First-principles data

With LDA, we obtain for the (11-20) surface of Al2NP (space group P3m1) (5.2 Å film) (remark: doubtful: it includes the strain energy of another functional's geometry) a surface energy of 1.00 J/m2.
Calculations on a (10-10)-oriented surface of PtAu (space group R-3m) (5.7-Å-thick slab) with GGA-PBEsol yield a surface energy of 1.63 J/m2.
In the lab, SiO2 (phase not stated) shows a mean surface energy of 0.307 J/m² (silica). Calculations on a (001)-oriented surface of stishovite (silicon(IV) oxide) (5.4-Å-thick slab) with CHGNet 0.3.0 (machine-learned potential) yield a surface energy of 0.32 J/m2.
Calculations on a (110)-oriented surface of zinc-blende aluminum monophosphide (7.8-Å-thick slab) with r²SCAN (remark: doubtful: it includes the strain energy of another functional's geometry) yield a surface energy of 1.03 J/m2.
With PET-MAD-S 1.6 (machine-learned potential), we obtain for a (100)-oriented surface of Al5P3As2 (space group Imm2) (5.9-Å-thick slab) a surface energy of 0.96 J/m2.
Calculations on a (001)-oriented surface of Pb3S2Se (space group Immm) (19.0-Å-thick slab) with PET-OMAD-S (machine-learned potential) yield a surface energy of 0.49 J/m2.
Calculations on a (11-20)-oriented surface of AgCu (space group R-3m) (8.3-Å-thick slab) with PET-OMAD-S (machine-learned potential) yield a surface energy of 1.35 J/m2.
Calculations on the (11-20) surface of InAl2BP4 (space group P3m1) (5.6 Å film) with PET-MAD-S 1.6+D3(BJ) (machine-learned potential) yield a surface energy of 0.77 J/m2.
In the lab, Bi (phase not stated) shows a mean surface energy of 0.55 J/m² (523 K). Calculations on a (10-11)-oriented surface of α-elemental bismuth (18.9-Å-thick slab) with GGA-PBE yield a surface energy of 0.32 J/m2.
Calculations on a (11-20)-oriented surface of RuCoAl4 (space group R-3m) (8.1-Å-thick slab) with MS2 (remark: doubtful: it includes the strain energy of another functional's geometry) yield a surface energy of 1.70 J/m2.
With EAM (force field), we obtain for a (010)-oriented surface of MoPt2 (space group Immm) (7.9-Å-thick slab) a surface energy of 2.18 J/m2.
With GGA-PBE, we obtain for a (001)-oriented surface of WMo2 (space group Fmmm) (13.3-Å-thick slab) (remark: doubtful: it includes the strain energy of another functional's geometry) a surface energy of 2.83 J/m2.
Calculations on a (010)-oriented surface of PdNiGe2 (space group P2_1/m) (5.2-Å-thick slab) with GGA-PBEsol yield a surface energy of 1.44 J/m2.
Calculations on a (100)-oriented surface of LiC (space group Immm) (10.9-Å-thick slab) with r²SCAN yield a surface energy of 0.58 J/m2.
With GGA-PBEsol, we obtain for a (010)-oriented surface of Ti3CN2 (space group Immm) (8.5-Å-thick slab) a surface energy of 1.57 J/m2.
With LDA, we obtain for a (010)-oriented surface of HfTa3 (space group Cmmm) (4.7-Å-thick slab) (remark: doubtful: it includes the strain energy of another functional's geometry) a surface energy of 2.38 J/m2.
With PET-OMAD-S (machine-learned potential), we obtain for a (001)-oriented surface of tetragonal beta-bismuth sesquioxide (11.1-Å-thick slab) a surface energy of 0.58 J/m2.
With r2SCAN+rVV10, we obtain for the (001) surface of TaNSe (space group P21/c) (5.6 Å film) (remark: doubtful: it includes the strain energy of another functional's geometry) a surface energy of 1.19 J/m2.
With MEAM (force field), we obtain for a (001)-oriented surface of Pd2Ni3 (space group C2/m) (16.4-Å-thick slab) a surface energy of 1.71 J/m2.
Calculations on a (0001)-oriented surface of ilmenite-type magnesium metastannate (space group R-3) (4.8-Å-thick slab) with MACE-MPA-0 (machine-learned potential) yield a surface energy of 0.95 J/m2.
Experiment gives Ga (Cmce) a mean surface energy of 0.77 J/m² (293 K). Calculations on a (001)-oriented surface of elemental gallium-I (13.4-Å-thick slab) with PET-OMAD-S (machine-learned potential) yield a surface energy of 0.67 J/m2.
Calculations on a (010)-oriented surface of PtPdGe2 (space group Pmc2_1) (18.8-Å-thick slab) with GGA-PBE yield a surface energy of 1.52 J/m2.
With SevenNet-0 (machine-learned potential), we obtain for a (0001)-oriented surface of cobalt titanium trioxide (space group R-3) (4.7-Å-thick slab) a surface energy of 0.60 J/m2.
With GGA-PBE, we obtain for a (010)-oriented surface of Sc2TiSiO7 (space group Cm) (8.7-Å-thick slab) (remark: doubtful: it includes the strain energy of another functional's geometry) a surface energy of 1.25 J/m2.